At the r²SCAN with independent particles and r²SCANh's gap, where absorption reaches 1 per μm level, Li6Mg6GaAlP8 (F-43m, #216) (gap: own, wavelength: 1030, thickness: 500) shows a photon energy at which the absorption coefficient reaches 1 μm⁻¹ of 2.66 eV.
At the r²SCAN with independent particles and G0W0's gap, where absorption reaches 1 per μm level, CsScGeSe4 (I-4, #82) (gap: G0W0, wavelength: 589, thickness: 500) (remark: by direct transitions alone, 0.17 eV above the indirect gap) shows a photon energy at which the absorption coefficient reaches 1 μm⁻¹ of 4.04 eV.